Calculations on the (101) face of tetragonal Nb5Ga3 in No. 140 (film thickness 9.0 Å) with PET-OMAD-S (machine-learned potential) yield a γ_surf of 2.13 J/m2.
With rMS-RPBEl, we obtain for the (100) face of tetragonal TaNb2Mo5 in No. 139 (film thickness 4.5 Å) a work function φ of 4.28 eV.
With DFT-HSE06, we obtain for monoclinic CaGa4O7 in No. 15 (remark: doubtful: it includes the strain energy of another functional's geometry) an E_form of -2.23 eV per atom.
With DFT (LDA), we obtain for trigonal Mo8Cr4S8AsSe15 in No. 156 (remark: doubtful) a highest spin moment of any atom of 0.106 μB.
Calculations on Cu substituting for Fe in Ba3FeO4 in R-3c (1 in 4) with DFT-PBEsol yield a total spin moment per cell of 11 μB and a highest spin moment of any atom of 2.835 μB.
With DFT-PBEsol, we obtain for the (010) face of orthorhombic Ni5Ge in No. 65 (film thickness 10.4 Å) a N(E) within ~0.2 eV of EF of 1.244 states/eV per atom, an electron spin polarization in an energy window around EF of -38.05 % and a highest spin moment of any atom of 0.260 μB.
Calculations on the (110) face of monoclinic Sc4CoSb in No. 15 (film thickness 12.8 Å) with DFT-HSE06 (remark: doubtful: it includes the strain energy of another functional's geometry) yield a γ_surf of 0.90 J/m2.
With DFT (LDA), we obtain for monoclinic K2PtTeSe in No. 12 (remark: doubtful: it includes the strain energy of another functional's geometry) an E_form of -0.83 eV per atom.